First-principles data

According to r2SCAN, CaZn2As2 (space group P-3m1) has a formation energy from the elements of -0.81 eV atom⁻¹.

According to r²SCAN+rVV10, Fr2IBr (space group R-3m) has a conduction-band effective mass of 0.33 m₀.

According to r2SCAN, La2RhIn3 (space group Pmm2) has a 400–700 nm absorption cross section per volume of a sphere in water in the small-particle limit of 19 μm²/μm³ and a 700–1350 nm absorption cross section per volume of a sphere in water in the small-particle limit of 6.0 μm²/μm³.

At the r²SCAN+rVV10 level, C16H15BrN2S2 (space group P-1) shows a hole effective mass m_h* at 8° to the [1−10] axis of 2.7 m₀, a hole effective mass m_h* at 26° to the [110] axis of 3.5 m₀ and an effective hole mass along a direction tilted 20° from the c axis of 13 m₀.

According to r2SCAN, Ir2CuZn8 (space group Immm) has an average Bader volume per Ir atom of 20.4 Å3, an average Bader volume per Cu atom of 13.2 Å3 and an average Bader volume per Zn atom of 12.7 Å3.

According to r2SCAN, Ca4AgAu3 (space group Pmm2) has an ε″ (interband, 3 eV) of 5.3 and an ε″ (interband, 5 eV) of 4.4.

According to HSE06, C12H12N2O5S (space group P-1) has a computed smallest valence-to-conduction band separation at the same k-point of 2.55 eV and a computed E_gap with SO coupling of 2.48 eV.

According to r²SCAN+U+rVV10, MoF5 (molybdenum(V) fluoride) (space group C2/c) has a conduction-band effective mass of 6.30 m₀.

According to r²SCAN+U, Li2Ni2PtO6 (space group C2/m) has a m*_h,b of 1.8 m₀, a hole effective mass m_h* at 2° to the [101] axis of 1.9 m₀ and a hole effective mass m_h* at 3° to the [10−1] axis of 5.4 m₀.

At the r2SCAN level, FrSbBrF3 (space group P-1) shows a formation energy from the elements of -2.35 eV atom⁻¹.

At the r2SCAN level, Mg6PtCu2 (space group Immm) shows a platinum 5d occupation number per atom of 9.5, a centroid of the occupied Pt 5d PDOS (E_F = 0) of -3.26 eV, a copper 3d occupation number per atom of 9.9 and a centroid of the occupied Cu 3d PDOS (E_F = 0) of -3.37 eV.

At the r2SCAN level, La2Ag3Zn4In (space group P-4m2) shows a PDOS(E_F) of lanthanum 5d orbitals per eV per atom of La of 1.54, a PDOS(E_F) of lanthanum 4f orbitals per eV per atom of La of 0.15, a PDOS(E_F) of silver 4d orbitals per eV per atom of Ag of 0.060, a PDOS(E_F) of zinc 3d orbitals per eV per atom of Zn of 0.009, a PDOS(E_F) of indium 5s orbitals per eV per atom of In of 0.039 and a PDOS(E_F) of indium 5p orbitals per eV per atom of In of 0.71.

At the r2SCAN level, Y6Mg5Ga (space group Cmmm) shows a C44 of 49.7 GPa, a C55 of 48.3 GPa and a C66 of 15.3 GPa.

At the r²SCAN+rVV10 level, Ba2CaSnSe4 (space group P2/m) shows a shortest Ca–Se bond length of 3.03 Å, a shortest Sn–Se bond length of 3.07 Å and a shortest Ba–Se bond length of 3.23 Å.

At the r²SCAN+U level, MnZr(BO3)2 (space group R-3) shows a shortest B–O bond length of 1.38 Å, a shortest Zr–O bond length of 2.11 Å and a shortest Mn–O bond length of 2.22 Å.

According to r2SCAN, TaNbMo6 (space group Amm2) has a ρλ along the worst axis of 11.0 ×10⁻¹⁶ Ω m².

According to r²SCAN shifted to the HSE06 gap, Sm6WO12 (space group R-3) has an ordinary refractive index at 589 nm of 2.10 and a refractive index along the c axis at 589 nm of 2.06.

According to r2SCAN, Ba4AgO (space group Cmcm) has a compression modulus of 12 GPa.

According to r²SCAN+rVV10, C4H5N9Zn (space group P21/c) has a C11 of 31.5 GPa, a C12 of 17.8 GPa, a C13 of 10.7 GPa, a C22 of 25.8 GPa, a C23 of 14.0 GPa and a C33 of 20.6 GPa.

At the r2SCAN level, Y3Ni4 (space group Immm) shows a ρλ along the worst axis of 38.0 ×10⁻¹⁶ Ω m².

At the r²SCAN+rVV10 level, Hg3Sb2At2 (space group P-1) shows a mercury 5d occupation number per atom of 9.9, a Hg 5d-band center vs. VBM (occupied states) of -6.91 eV, an antimony 5s occupation number per atom of 1.9, a Sb 5s-band center vs. VBM (occupied states) of -8.86 eV, an antimony 5p occupation number per atom of 3.6 and a Sb 5p-band center vs. VBM (occupied states) of -2.37 eV.

According to r2SCAN, Sr2TaPt7P3 (space group I-4m2) has a ρλ along the worst axis of 43.2 ×10⁻¹⁶ Ω m².

According to r²SCAN shifted to the HSE06 gap, La9InGe3S21 (space group R3) has an ordinary refractive index at 589 nm of 2.67 and a refractive index along the c axis at 589 nm of 2.68.

According to r2SCAN, YPdPtAg (space group Pmmm) has a modulus of elasticity in shear of 48.7 GPa, an E-modulus of 130 GPa, a Poisson's ratio of 0.34, a crystal density of 11.5 g/cc, a bulk modulus B of 132 GPa and a universal anisotropy index (5G_V/G_R + K_V/K_R − 6) of 0.50.